Computed values

When Ru on Ga's site in zinc-blende GaAs (space group F-43m) (charge +1, atom: As with 1 Ru at 2.37 Å and 3 Ga at 2.50 Å, 2.4 Å from the defect) is calculated with HSE06 ΔSCF on r²SCAN geometries (remark: such values missed their lab check; one k-point can split like atoms by about 0.3 eV), the ΔEB(As 3d) relative to the perfect crystal is 0.36 eV.